compound, space group, system, theory, remark, result
gaseous CHF2CN, -, name: difluoroacetonitrile, binary-encounter-Bethe (BEB) theory on Hartree-Fock orbitals with an ωB97M-V threshold, not checked against measurements, total electron ionization cross section at 15 eV 0.165 Å²; total electron ionization cross section at 20 eV 0.967 Å²; total electron ionization cross section at 30 eV 2.89 Å²; total electron ionization cross section at 50 eV 5.10 Å²; total electron ionization cross section at 70 eV 5.99 Å²; total electron ionization cross section at 100 eV 6.34 Å²
gaseous ScCl3(thf), -, thf: tetrahydrofuran, PBE0-D3(BJ), -, "Sc-Cl bond distance, center to ligand 2.300 Å; Sc-O bond distance, center to ligand 2.106 Å; intrinsic atomic orbital (IAO) charge of the central Sc atom 1.25 e; central-atom Sc charge from Bader charge analysis 2.02 e"
gaseous SCl⁻, -, "singlet, anion of: sulfur monochloride", ωB97X-D3(BJ), -, ZPE 0.030 eV; vibrational constant ω_e 476 cm-1
diamond cubic Si, -, "O–In defect pair (O_i–In_Si), charge 0, spin 1/2, about Cs symmetry, nucleus: In with 4 Si at 2.51 to 2.65 Å, part of the defect, 2.65 Å from the atom with the most spin", DD-PBE0 on HSE06 geometries, -, N↑ − N↓ in the atom's Voronoi cell 0.128 electrons
reaction Ru(CO)2(g) + e⁻ → Ru(CO)⁺(g) + CO(g) + 2e⁻, -, -, CCSD(T)//ωB97X-D3(BJ), not checked against measurements; a large triples correction, thermochemical reaction threshold ΔE(0 K) 9.43 eV
pseudomorphic GaP on Si(001), -, Si atom (bonded to 2 P at 2.30 Å and 2 Si at 2.33 Å; at the interface) in a stack, HSE06, one small model of the interface, ground-state intrinsic atomic orbital (IAO) charge on the silicon atom 0.24 e
aqueous-phase reaction of OH⁻ with the hydrogen-terminated Si9 cluster of Si(100) that cleaves the SiH-Si bond under the surface dimer, -, "explicit solvation by 3 further H2O, 1 mol dm⁻³ etchant, by an associative mechanism", r2SCAN-D4/SMD//B3LYP-D4, this method missed its lab check, activation free energy at 25 °C (largest rise from the reactants or any earlier minimum) 50.5 kJ/mol; log10 of the reaction rate per bond in 1/s from the Eyring equation at 25 °C with 1 M etchant 3.9
OH-terminated amorphous SiO2 (4.1 OH nm⁻²), -, "bis(ethylcyclopentadienyl)ruthenium adsorbed on a full inhibitor layer of 1,2,4-triazole (bound by triazole + OH* → C2H2N3* + H2O; 3.4 per nm²), simulation cell cross-section 1.45 nm²", transition-state theory on r2SCAN+rVV10, not checked against measurements; one patch of a glass that a learned potential made; the slab has a lower form; with estimated vibrations, "Arrhenius activation energy of molecular desorption at 250 °C 0.68 eV; lg(A/s⁻¹) for desorption of the undissociated molecule, T = 250 °C 18.2; log10 of the rate coefficient for molecular desorption in s⁻¹ at 150 °C 10.1; log10 of the rate coefficient for molecular desorption in s⁻¹ at 250 °C 11.7; log10 of the rate coefficient for molecular desorption in s⁻¹ at 350 °C 12.7"
GaAs (F-43m) with Mg on 3.7% of the Ga sites (8.1×10²⁰ cm⁻³), -, "periodic array of neutral dopants, at the undoped r2SCAN lattice, no spin-orbit coupling", r²SCAN, not checked against measurements, valence band maximum relative to the Fermi level 0.234 eV; E_C − E_F 1.162 eV
amorphous InGaZnO4 quenched at 270 K/ps, -, "O atom (neighbours Ga at 1.82 Å (which has 3 O), Ga at 1.83 Å (4 O), Zn at 2.02 Å (5 O); 2.79 Å from the defect) at an O vacancy (charge +1; the missing O was bonded to 1 Ga and 2 Zn; nearest metals Ga at 1.6 Å, Zn at 2.0 Å, Zn at 2.4 Å, Ga at 2.7 Å and Ga at 2.7 Å)", LAK on r2SCAN geometries, a learned potential made the glass; this form is never the stable one in HSE06, N_s↑ − N_s↓ in the atom's PAW sphere 0.007 electrons; p-orbital spin population in the atom's PAW sphere 0.044 electrons
"Mg and Ti co-doped wurtzite GaN (16.7% and 16.7% of cation sites, respectively)", -, "zero pressure, one Ga32Mg8Ti8N48 SQS, single-domain state", LDA, not checked against measurements, "piezoelectric coefficient e33 1.23 C/m²; piezoelectric coefficient e31 -0.48 C/m²; piezoelectric coefficient e15 -0.26 C/m²; clamped-film piezoelectric coefficient e31,f -0.97 C/m²"
the reaction OSiO* → SiO* + O* on Ru/Si-terminated CsCl-type RuSi(110), -, -, harmonic transition-state theory on optB88-vdW//rev-vdW-DF2, the same calculation in rev-vdW-DF2 missed its lab check on barriers; a pose that displaces a surface atom is lower, "log10 of the reverse rate coefficient in s⁻¹ per surface site at 300 °C, for unit coverages of the reacting species 10.4"
Ga2O3 (amorphous), -, "Ga atom (neighbours O at 1.87, 1.90, 1.93, 1.96 and 1.99 Å; nearest metal Ga at 2.90 Å; 4.67 Å from the defect) at an O vacancy holding one H (charge 0; as H on metal; the missing O was bonded to 3 Ga; nearest metals Ga at 1.7 Å, Ga at 1.9 Å, Ga at 2.5 Å, Ga at 3.3 Å and Ga at 3.3 Å)", LAK on r2SCAN geometries, not checked against measurements; a learned potential made the glass; the isotropic part lacks core polarization; this form is never the stable one in HSE06, isotropic ⁶⁹Ga hyperfine interaction A_iso 94.0 MHz; smallest-magnitude principal value of the ⁶⁹Ga hyperfine tensor 91.0 MHz; principal ⁶⁹Ga HFCC (middle in magnitude) 91.0 MHz; principal ⁶⁹Ga HFCC (largest in magnitude) 100 MHz
amorphous oxide of In and Ga in the atomic ratio 2:1, -, "O atom (bonded to 2 In and 1 Ga; 2.90 Å from the defect) at an O vacancy holding one H (charge +1; as H on metal; the missing O was bonded to 2 In and 1 Ga; nearest metals In at 1.9 Å, In at 2.1 Å, Ga at 2.6 Å, Ga at 3.1 Å and Ga at 3.3 Å)", LAK on r2SCAN geometries, such values missed their lab check; a learned potential made the glass, NQCC C_Q for ¹⁷O 4.87 MHz
the gas-phase reaction Sn(OMe)4 + H2O → Sn(OH)(OMe)3 + MeOH, -, -, PBE0-D3(BJ), -, size of the imaginary frequency along the reaction coordinate at the transition state 906 cm-1; length of the O-H bond being cleaved at the first-order saddle point 1.244 Å; length of the Sn-O bond being cleaved at the first-order saddle point 2.101 Å; d(O-H) of the forming bond in the transition state 1.177 Å; d(Sn-O) of the forming bond in the transition state 2.150 Å
amorphous Al2O3/amorphous In3GaZn2O8 heterostructure, -, model's 2 Ga atoms bonded to five O in the amorphous In3GaZn2O8 in a stack, PBEsol on HSE06 geometries, atoms' shifts narrowly missed their lab check; one small model of the interface, "site-averaged Ga 2p XPS binding energy shift from the mean peak position inside the amorphous In3GaZn2O8 (initial-state approximation) 0.06 eV; minimum initial-state Ga 2p core-level shift relative to the mean line inside the amorphous In3GaZn2O8 -0.12 eV; maximum Ga 2p binding-energy shift in the initial-state approximation, referenced to the mean in the amorphous In3GaZn2O8 interior 0.24 eV"
"HfO2:Ce in the polar orthorhombic phase at 12.5% cation substitution, the dopants filling adjacent (100) cation planes in turn", -, "unstressed Hf28Ce4O64 supercell, single-domain, long axis labelled 1, positive 3 along the polarization relative to the fluorite parent phase", r²SCAN, not checked against measurements, C44 91 GPa; C55 84 GPa; C66 121 GPa
beta-Si3N4, -, "N-site vacancy, N site, CN = 3 (Si), d_avg = 1.73 Å, M = 0 μB (q = +3), 1 μB (q = +2)", HISS, "one charge is never the lowest (negative U); from an extrapolated curve; such barriers missed their lab check, and real ones can be far lower", "classical e⁻ capture barrier (CCD curve crossing, q_initial = +3) 1.36 eV"
isolated neutral Ga–Rb diatomic system, -, "lowest electronic state found, relative to the separated-atom limit", scalar-relativistic LDA, not checked against measurements, interatomic potential at 0.6 Å 1037.4 eV; interatomic potential at 0.7 Å 574.2 eV; interatomic potential at 0.8 Å 333.5 eV; interatomic potential at 0.9 Å 205.5 eV; interatomic potential at 1 Å 132.5 eV; interatomic potential at 1.1 Å 87.85 eV
gas-phase dissociative electron attachment e⁻ + Ta(OEt)4 → Ta(OEt)3⁻ + OEt, -, -, B2GP-PLYP-D3(BJ)//ωB97X-D3(BJ), not checked against measurements; spin-contaminated; a structure keeps a stray imaginary mode, thermochemical reaction threshold ΔE(0 K) 4.37 eV
gas-phase dissociation AlMe2(SiCl3) → AlMe2 + SiCl3, -, -, PBE0-D3(BJ)//ωB97X-D3(BJ), not checked against measurements, dissociation energy at 0 K 3.08 eV
ZrO2:Ti (6.25 cat%) in the monoclinic P21/c phase, -, "epitaxially strained to the (111) plane of the polar phase at -1% biaxial strain, in its own lowest-energy orientation, single Zr30Ti2O64 SQS", PBEsol, not checked against measurements; the monoclinic phase is strongly distorted, "orientationally averaged static dielectric constant, clamped cell 25.3; clamped static ε_⊥, with the long axis at approx. 55° and the twofold axis at approx. 55° to the film normal and the normal within its acute angle 23.1; ε_∞ (mean) 5.39; lowest principal static κ at fixed strain 18.2; intermediate principal value of the clamped static dielectric tensor 25.0; highest principal component of the static clamped-strain permittivity 32.5"
"fluorinated bixbyite Y2O3(111), with 3.1 F per nm²", -, "reaction Y(acac)* + F* + Sn(acac)2(g) → Y(acac)2* + SnF(acac)(g) at a top Y atom (originally bonded to 3 O and 3 F), 1.94 nm² cell", r2SCAN+rVV10, not checked against measurements; a state may be metastable, reaction energy of ligand uptake -0.01 eV
Al7BN8, Cm, "substitutional In impurity at the Al site, ordered alloy, Wyckoff position 4b, coordinated by 4 N at an average distance of 1.90 Å", DD-RSH-CAM, -, photoluminescence linewidth at 300 K for recombination of a conduction-band electron with the defect in charge state +3 0.76 eV
O vacancy with Mg in place of Hf beside it near the interface of amorphous HfO2 on amorphous In2O3, -, "z = 0.0 Å into amorphous HfO2, with z = 0 at interface 1", TASK, one site in one model; shallow levels aren't counted, "stable charge state at the VBM of amorphous In2O3 2 e; equilibrium defect charge in the n-type limit, E_F = E_C of amorphous In2O3 0.00 e"
amorphous Ga-Zn oxide (Ga:Zn = 1:2), -, "O atom (neighbours Zn at 1.90 Å (which has 3 O), Zn at 1.97 Å (4 O), Zn at 2.01 Å (4 O), Zn at 2.04 Å (3 O); 2.48 Å from the defect) at an O vacancy (charge +1; the missing O was bonded to 4 Zn; nearest metals Zn at 1.7 Å, Zn at 1.7 Å, Zn at 2.2 Å, Zn at 3.2 Å and Zn at 3.3 Å)", HSE06 on r2SCAN geometries, a learned potential made the glass; the structure isn't a minimum in HSE06; this form is never the stable one in HSE06, N_s↑ − N_s↓ in the atom's PAW sphere 0.005 electrons; p-orbital spin population in the atom's PAW sphere 0.048 electrons
gas-phase dissociative electron attachment e⁻ + In(NMe3) → In⁻ + NMe3, -, -, r2SCAN-D4//ωB97X-D3(BJ), not checked against measurements; an atom's spin-orbit lowering may be too small, thermochemical reaction threshold ΔE(0 K) -0.01 eV
the gas-phase reaction ZnMe(iPr) → ZnMe + iPr, -, -, ωB97M(2)//PBE0-D3(BJ), the same calculation in ωB97M-V missed its lab check, bond strength as the dissociation enthalpy at T = 298 K 269.7 kJ/mol
isolated neutral Xe–Cs diatomic system, -, "lowest electronic state found, relative to the separated-atom limit", scalar-relativistic r2SCAN, not checked against measurements, interatomic potential at 0.35 Å 10500.2 eV; interatomic potential at 0.4 Å 7303.0 eV; interatomic potential at 0.45 Å 5233.8 eV; interatomic potential at 0.5 Å 3831.8 eV; interatomic potential at 0.6 Å 2113.8 eV; interatomic potential at 0.7 Å 1287.6 eV
a parallel bilayer of WS2 in AbA BcB stacking, -, "under a vertical pressure of 2 GPa, sites lettered from the bottom, anions in capitals", LDA, not checked against measurements, interlayer distance between facing atomic planes 2.744 Å; electrostatic potential offset between vacuum plateaus (top minus bottom) -114.1 mV; interlayer shear mode (SM) frequency for rigid layers 25.8 cm-1; interlayer breathing frequency ω_LB in the rigid-layer model 40.9 cm-1; splitting between the two highest valence bands at K 135 meV; ⟨φ⟩_top − ⟨φ⟩_bottom (layer averages of the electrostatic potential at the atoms) -111.9 mV
Zr2Al4C5, R-3m, r2SCAN structure, HSE06 + Boltzmann transport with a constant mean free path, not checked against measurements, "orbital contribution to the transverse MR ratio (3-axis avg., B·λ = 100 T·nm) 1.4 %; orbital contribution to the transverse MR ratio (3-axis avg., B·λ = 1000 T·nm) 52 %; longitudinal orbital magnetoresistance Δρ/ρ at Bℓ = 100 T nm, averaged over three axes 0.49 %; longitudinal orbital magnetoresistance Δρ/ρ at Bℓ = 1000 T nm, averaged over three axes 8.5 %"
amorphous HfO2 film surface carrying 6.7 fluorine atoms per nm², -, "ligand transfer F* + AlH(CH3)2 → H* + AlF(CH3)2, which hands H to a top Hf atom (originally bonded to 5 F and 1 O), 1.19 nm^2 surface supercell", HSE06-D3(BJ)//r2SCAN+rVV10, "r2SCAN+rVV10 missed its lab check on barriers; a higher saddle may lie on the way; a lower path may exist; one patch of a glass that a learned potential made; the barrier may be largely the molecule's release from another site; the surface is metastable, as it has a lower form", "intrinsic barrier from the adsorbed state 1.41 eV; E_TS relative to the separated reactants -0.71 eV; reverse activation barrier relative to the adsorbed products 0.76 eV; overall barrier height with desorption, max(E_j − E_i) for state j after state i 2.34 eV"